DFT results

At the r2SCAN level, the (110) face of WCr5 [C2/m, no. 12] (11.0 Å slab) shows an average DOS within approximately ±0.2 eV of the Fermi level of 0.881 states/eV per atom.

According to r²SCAN+SOC, the (110) face of Sc3Zn2Ga [P4/mmm, no. 123] (9.3 Å slab) has an average DOS within approximately ±0.2 eV of the Fermi level of 0.999 states/eV per atom.

At the BEEF-vdW level, the (010) face of V5Cu [Cmmm, no. 65] (12.0 Å slab) shows an average DOS within approximately ±0.2 eV of the Fermi level of 1.587 states/eV per atom.

According to PBEsol, the (110) surface of TaAu5 [P4/mmm] (4.1 Å film) has an average DOS within approximately ±0.2 eV of the Fermi level of 0.595 states/eV per atom.

According to r2SCAN, WCr [Pm-3m, no. 221] has an average DOS within approximately ±0.2 eV of the Fermi level of 0.508 states/eV per atom and a mean magnitude of the group velocity on the Fermi surface of 4.682 10⁵ m/s.

At the BLYP level, the (11-20) surface of Nb2AuC [R3m] (7.8 Å film) shows an average DOS within approximately ±0.2 eV of the Fermi level of 0.740 states/eV per atom.

At the r²SCAN+D3(BJ) level, HfTaS2Se2 [Cm, no. 8] shows an average DOS within approximately ±0.2 eV of the Fermi level of 0.347 states/eV per atom.

According to LDA, δ-Al3Ni2 [P-3m1, no. 164] has an average DOS within approximately ±0.2 eV of the Fermi level of 0.266 states/eV per atom.

At the PBEsol level, WPd8 [I4/mmm, no. 139] shows an average DOS within approximately ±0.2 eV of the Fermi level of 0.792 states/eV per atom.

At the SCAN+rVV10 level, the (11-20) surface of Ti2RhC [R-3m] (8.9 Å film) shows an average DOS within approximately ±0.2 eV of the Fermi level of 0.619 states/eV per atom.

At the HSEsol level, the (11-20) face of RhCoPt2 [R-3m, no. 166] (8.1 Å slab) shows an average DOS within approximately ±0.2 eV of the Fermi level of 0.387 states/eV per atom, a degree of spin polarisation around E_F of -45.50 % and a max. atomic spin moment m_s of 2.366 Bohr magnetons.

At the HSE06 level, the (001) face of Fe2Pd5 [C2/c, no. 15] (7.0 Å slab) shows an average DOS within approximately ±0.2 eV of the Fermi level of 0.310 states/eV per atom and a degree of spin polarisation around E_F of -19.63 %.

At the r²SCAN+rVV10 level, the (110) face of Rh4NiIn5 [P4/mmm, no. 123] (4.4 Å slab) shows an average DOS within approximately ±0.2 eV of the Fermi level of 0.584 states/eV per atom.

At the PBEsol level, MnFe3PtPd [Pmm2, no. 25] (remark: doubtful) shows an average DOS within approximately ±0.2 eV of the Fermi level of 0.859 states/eV per atom, a degree of spin polarisation around E_F of -18.62 % and a max. atomic spin moment m_s of 2.809 Bohr magnetons.

According to LDA, the (10-10) face of Ni2CuIn2 [P-3m1, no. 164] (3.6 Å slab) (remark: doubtful) has an average DOS within approximately ±0.2 eV of the Fermi level of 0.878 states/eV per atom.

At the HSE12 level, the (100) face of La2Ni2Sn [P4/mbm, no. 127] (7.5 Å slab) (remark: doubtful) shows an average DOS within approximately ±0.2 eV of the Fermi level of 0.497 states/eV per atom.

According to PBEsol, the (010) face of MgRuGa2 [P21/c, no. 14] (11.1 Å slab) has an average DOS within approximately ±0.2 eV of the Fermi level of 0.562 states/eV per atom.

According to LDA, NbTi2C3 [P-3m1] has an average DOS within approximately ±0.2 eV of the Fermi level of 0.285 states/eV per atom.

At the LDA level, the (11-20) face of VTi3C3N [R3m, no. 160] (7.5 Å slab) shows an average DOS within approximately ±0.2 eV of the Fermi level of 0.377 states/eV per atom.

According to r2SCAN, the (10-10) face of MgYPd [P-62m, no. 189] (12.8 Å slab) has an average DOS within approximately ±0.2 eV of the Fermi level of 0.822 states/eV per atom.

At the PBEsol level, the (100) face of Hf4ZrC2N3 [C2/m, no. 12] (9.3 Å slab) shows an average DOS within approximately ±0.2 eV of the Fermi level of 0.362 states/eV per atom.

According to LDA, Y8Ti [I4/mmm, no. 139] has an average DOS within approximately ±0.2 eV of the Fermi level of 1.559 states/eV per atom.

At the r2SCAN level, the (100) face of IrCo7Ni2 [C2/m, no. 12] (12.5 Å slab) shows an average DOS within approximately ±0.2 eV of the Fermi level of 0.974 states/eV per atom, a degree of spin polarisation around E_F of -61.57 % and a max. atomic spin moment m_s of 2.102 Bohr magnetons.

At the r2SCAN level, the (110) surface of PdNi3B2 [Fmm2] (7.5 Å film) (remark: doubtful: the cells may differ in a second way, such as a distortion that only some of them made, so their differences needn't come from the stated change) shows an average DOS within approximately ±0.2 eV of the Fermi level of 0.557 states/eV per atom.